Computed values

monoclinic HfO2 (P21/c), F on O's site next to a vacancy of O, on the O site with 4 Hf neighbours at a mean 2.20 Å and the O site with 3 Hf neighbours at a mean 2.08 Å, net spin 0 μB at charge +1 and 1 μB at charge 0; HISS (remark: this method missed its lab check); (+/0) CTL above the VBM: 5.71 eV; (+/0) CTL below the CBM: 0.86 eV
pristine surface of amorphous InGaZnO$_4$, Si atom (bonded to N and 3 C) of intact adsorbed SiMe3(NMe2), coverage 0.86 × 10¹⁴ cm⁻²; PBEsol ΔSCF on r2SCAN+rVV10 geometries (remark: its lab check passed, but had no case like this; one small patch, and a learned potential made the glass); Si 2p3/2 XPS binding energy referred to the vacuum level of the surface before adsorption and calibrated to a single measured peak: 106.65 eV
monoclinic Hf$_{0.5}$Zr$_{0.5}$O$_2$, space group P21/c, with Gd on 3.12% and Ta on 3.12% of cation sites, relaxed lattice parameters and positions (zero stress), one Hf$_{15}$Zr$_{15}$GdTaO$_{64}$ SQS, no configurational averaging; LDA; mean strain-clamped static permittivity, electronic plus ionic: 18.7; lowest principal low-frequency permittivity at constant strain, electronic plus ionic: 15.2; ε$_2$^S (static, ε$_1$^S ≤ ε$_2$^S ≤ ε$_3$^S, principal values): 19.5; maximum principal value of the clamped static dielectric tensor (constant strain): 21.5
adsorbed SiCl$_4$ on the Si$_{0.5}$Ge$_{0.5}$(100)-2×1 surface with singly H-terminated dimers (one H per dimer atom), associative (non-dissociative) adsorption at 0.82 nm⁻²; r2SCAN+rVV10 (remark: one random arrangement of the alloy); closest-contact distance between adsorbate Cl and surface H atoms not bonded to each other: 2.96 Å; largest change in Si-Cl bond length on adsorption: 0.005 Å